First-principles data

According to r²SCAN, Mn3Ni3AsP2 (P-62m) (remark: not the ground state) has an electronic DOS g(E_F) of 0.529 states/eV per atom, a spin polarization around the Fermi energy of 5.80 % and a largest local magnetic moment (spin contribution) of 3.449 μ_B.

At the PBEsol level, alpha-quartz SiO2 (P3221) (+1.2% biaxial strain in the (0001) plane) shows an out-of-plane strain ε_⊥ for the (0001) orientation of -0.142 %.

According to LDA, a sheet of Sb2Se3 has an ionization energy of 5.4 eV.

According to PET-MAD-S 1.6 (machine-learned potential), CsHg4As3 (P4/mmm) has an isotropic shear modulus μ (Hill approximation) of 9.50 GPa, a Hill Young's modulus E_H of 25.15 GPa, a C11 of 45.42 GPa, a C12 of 17.11 GPa, a C13 of 17.69 GPa and a C33 of 26.20 GPa.

According to SevenNet-l3i5 (machine-learned potential), ordered Zr0.75Ti0.25O2 (Amm2) (-1.5% strain applied along the [100] axis) has a strain-induced change in total energy of 0.962 meV/atom and an axial stress under uniaxial loading (tensile positive) of -1.806 GPa.

At the HSE06 level, In3ScO6 (R3) shows a calculated direct gap E_g,dir of 3.805 eV.

According to MEAM (force field), D022 VNi3 (+1% [001] uniaxial strain, lateral dimensions fixed) has a strain-induced change in total energy of 1.256 meV/atom and an axial stress under uniaxial loading (tensile positive) of 3.374 GPa.

At the PBEsol level, V2H (I41/amd) (+2% biaxial strain in the (100) plane) shows a D(E) averaged from about 0.4 eV below to about 0.4 eV above E_F of 0.744 states/eV per atom.